crystal, system, theory, remark, result
Mn in place of Al at the Σ = 7 (321) symmetric tilt grain boundary (tilt axis [-111]) in CsCl-type NiAl, "substituting for Al 2.1 Å from the boundary plane, one solute atom per 0.92 nm²", r²SCAN, not checked against measurements, segregation energy relative to a substitutional site in bulk NiAl (negative = favorable segregation) -0.12 eV
Mn_Ni substitutional defect at the coincidence-site interface of NiAl(110) and Ta-terminated WC-structured TaN(0001), "one solute atom per 1.51 nm², matched at 13:20 surface cells, rotated by 16.1°, TaN strained by 1.5% and -0.6%", RPBE, "not checked against measurements; an idealized interface, with no sites tried inside the TaN", energy change on moving the solute from a substitutional site in bulk NiAl to the most stable segregation site -0.53 eV